Calculated properties

Crystal, Symmetry, Theory, εs, measured
LaAlO3, Imma, r²SCAN, 27, "LaAlO3 (phase not stated): static permittivity 24.2 (300 K, at 10 GHz)"
α-EuB3O6, -, PBEsol+U, 10, -
neodymium heptatantalate (NdTa7O19), #188, r²SCAN, 38, -
Be1 Hg3 S4, #121, r²SCAN, 19, -
Ag1 Sc1 Se3 Sr1, #11, r²SCAN, 18, -
Cd1 Hg2 O6 Se1, #2, r²SCAN, 9, -
Cu1 S1 Sc1 Se2 Sr1, #63, r²SCAN, 18, -
Eu2H3Cl, P-3m1, PBEsol+U, 13, -
C8 N8 Ni2 W1, #140, r²SCAN, 3, -
Mn2 O8 Sn3, #12, r2SCAN+U and HSE06, 10, -
alpha-cobalt diiodide, -, r2SCAN+U+rVV10 and PBEsol+U, 9, -
Cl4 Pd1 Tl2, #123, r2SCAN and r2SCAN+rVV10, 10, -
Sr2BiScO6, P21/c, r²SCAN, 21, -
monoclinic dysprosium orthoniobate, -, r²SCAN, 19, "static permittivity 17.8 (ceramic, microwave frequency (GHz))"
IrAsTe, P213, r²SCAN, 22, -
In1 La2 O6 Y1, #14, r²SCAN, 28, -